Sc2Rh5P2 (space group P4/mmm), neutral B interstitial, 36-atom cell, from the pure elements / r²SCAN (remark: doubtful) / E_f: 0.87 eV
C14 TaV2, (10-10) surface, 4.4 Å film / HSE06 / workfunction: 4.11 eV
Sr3InAlSi2 (space group Imm2), (010) surface, 11.9 Å film / HSE06 / workfunction: 3.30 eV
GeSi9C2 (space group Pmm2) / PBEsol / DOS within ~0.4 eV of EF: 0.075 states/eV per atom